Calculated properties

In2Al2NAs3 (Pm), +2.4% uniaxial strain along [100] by DFT (LDA) → maximum first-shell As–neighbour separation r_max 2.640 angstrom, strain averaged over the two transverse directions -0.806 %
AlCoAg (I4mm) by DFT (r2SCAN) → density of states within about 0.2 eV of the Fermi energy 0.435 states/eV per atom
HfZr2CN2 (P3m1), lattice fixed to that of Ti2HfCN2 by DFT (PBEsol) → density of states within about 0.2 eV of the Fermi energy 0.256 states/eV per atom
ZnSeO3 (Pbca), under uniaxial strain of +1.5% in the [100] direction by DFT (PBEsol) → energy difference ΔE with respect to the unstrained lattice 0.522 meV atom⁻¹, σ (uniaxial, tension positive) 1.035 GPa
Al3PAsSb (P3m1) by RPBE → hole eff. mass (directional harmonic avg.) 0.245 m_e
Cs2Pb2Cl5Br (Cmmm) by DFT (LDA) (remark: doubtful: it includes the strain energy of another functional's geometry) → formation energy from the elements -1.76 eV/atom
MnFe2Ni3 (P2/m), -2.25% biaxial strain in the (001) plane by DFT (r2SCAN) → total magnetic moment per atom 1.78 μB per atom
In3AuPAs3 (Amm2) by vdW-DF-cx (remark: doubtful: it includes the strain energy of another functional's geometry) → formation energy from the elements 0.02 eV/atom